First-principles data

the reaction Ru(PhEt)(chd)* → Ru(cyclo[C(CH2CH2)CHCHCHCHCH])(chd)* + H* on Ru(10-15) precovered with 5.9 NH per nm² (1.69 nm² cell, PhEt: ethylbenzene, chd: 1,3-cyclohexadiene) was studied in optB88-vdW//rev-vdW-DF2 (remark: the same calculation in rev-vdW-DF2 missed its lab check on clean surfaces' barriers; the layer rearranges into a higher form than its reference, and a lower one may exist; the search may have missed a lower arrangement of the layer), where its ETS − E(gas-phase reactant) equals -1.84 eV and its transition-state energy relative to that on the clean surface, both referenced to the gas phase equals 2.94 eV.
Within r²SCAN+rVV10 on rescaled rev-vdW-DF2 geometries, Sc substituting for one Ir atom in the outermost plane of stepped Ir(211) (remark: the same calculation in rev-vdW-DF2 missed its lab check on pure metals; run without spin, though it may be magnetic) is found to have a substitutional formation energy E_form (Sc supplied by solid scandium, Ir removed to solid iridium) of -3.40 eV and a segregation energy relative to the equivalent site 4.6 Å below the surface (negative if this site is favored) of -1.31 eV.
Si-doped AlAs (F-43m, 3.4×10²⁰ cm⁻³, 1.56% of Al sites substituted) (periodic dopants in the neutral charge state, lattice vectors of the r2SCAN-relaxed undoped host, spin-orbit effects omitted) was studied in r2SCAN meta-GGA (remark: the same calculation in HSE06 missed its lab check), where its electron effective mass from the plasma frequency (undoped host, rigid bands, same n) equals 0.376 m0 and its unscreened plasma frequency ħω_p (rigid-band model of the undoped host, same electron density) equals 1.12 eV.
silicon carbide (P63mc, #186) (6H, relaxed (pure) shear in the (0001)[2-1-10] system) was studied in RPBE, where its true shear stress at a shear strain of 21% equals 26.9 GPa, its true shear stress at a shear strain of 24.5% equals 29.0 GPa, its true shear stress at a shear strain of 28% equals 30.3 GPa, its true shear stress at a shear strain of 29.8% equals 30.5 GPa and its true shear stress at a shear strain of 30.6% equals 30.5 GPa.